## HF/trifluoroacetic acid at 150 °C and 15000 Pa
B3LYP-D3(BJ) saddle energies with OrbMol vibrations in Eyring rates results
remark: the pressure is the additive's, beside 1,000 Pa of HF
fractional contribution of the additive to the nitride etch rate: 1
log10 of the nitride etching rate in nm min⁻¹: -0.06
log (base 10) of the selectivity factor for nitride: 7.85